Simulation summary

1. Ga-site-doped InGaZnO4 (R3m, Nb/(Nb + Ga) = 6.25 at.%, N_Nb = 7.7×10²⁰ cm⁻³), crystal with separate Ga and Zn layers, neutral dopants in a periodic supercell, undoped r2SCAN lattice parameters, C_s site symmetry, without SOC: TASK on r²SCAN geometries (remark: not checked against measurements; another form is close in energy, and other methods may prefer it) mean energy of the second-lowest majority-spin Nb d level in the conduction band (above the valence band edge) 4.02 eV, bottom of the second-lowest majority-spin Nb d level in the conduction band (above the valence band edge) 3.99 eV, top of the second-lowest majority-spin Nb d level in the conduction band (above the valence band edge) 4.11 eV, filling of the second-lowest majority-spin Nb d level in the conduction band 0.0 %, share on Nb of the second-lowest majority-spin Nb d level in the conduction band 71 %
2. Nb-doped InGaZnO4 (R3m, 11.1% of Ga sites substituted, 1.4×10²¹ cm⁻³), crystal with separate Ga and Zn layers, neutral dopants in a periodic supercell, undoped r2SCAN lattice parameters, C_s site symmetry, without SOC: TASK on r²SCAN geometries (remark: not checked against measurements; another form is close in energy, and other methods may prefer it) mean energy of the second-lowest majority-spin Nb d level in the conduction band (above the valence band edge) 3.98 eV, bottom of the second-lowest majority-spin Nb d level in the conduction band (above the valence band edge) 3.92 eV, top of the second-lowest majority-spin Nb d level in the conduction band (above the valence band edge) 3.99 eV, filling of the second-lowest majority-spin Nb d level in the conduction band 0.0 %, share on Nb of the second-lowest majority-spin Nb d level in the conduction band 74 %
3. β polymorph of Ga2O3 (C2/m) with 9.5×10²⁰ niobium atoms per cm³ in place of 2.5% of its gallium atoms, neutral impurity under periodic boundary conditions, site surrounded by 6 O, site-symmetry group m (C_s), cell held at the undoped r2SCAN lattice, without spin-orbit coupling: LAK on r²SCAN geometries (remark: not checked against measurements; dopant states pin the Fermi level, so the carrier count is an estimate) mean energy of the second-lowest majority-spin Nb d level in the conduction band (above the valence band edge) 4.52 eV, bottom of the second-lowest majority-spin Nb d level in the conduction band (above the valence band edge) 4.51 eV, top of the second-lowest majority-spin Nb d level in the conduction band (above the valence band edge) 4.54 eV, filling of the second-lowest majority-spin Nb d level in the conduction band 0.0 %, share on Nb of the second-lowest majority-spin Nb d level in the conduction band 72 %
4. InGaZnO4 (R3m) with Nb on 25% of the Zn sites (3.1×10²¹ cm⁻³), crystal with Ga and Zn in separate layers, periodic array of neutral dopants, at the undoped r2SCAN lattice, no spin-orbit coupling: DFT-r2SCAN (remark: not checked against measurements; the valence band edge is ill-defined) mean energy of the second-lowest majority-spin Nb d level in the conduction band (above the valence band edge) 5.00 eV, bottom of the second-lowest majority-spin Nb d level in the conduction band (above the valence band edge) 4.65 eV, top of the second-lowest majority-spin Nb d level in the conduction band (above the valence band edge) 5.23 eV, filling of the second-lowest majority-spin Nb d level in the conduction band 0.0 %, share on Nb of the second-lowest majority-spin Nb d level in the conduction band 54 %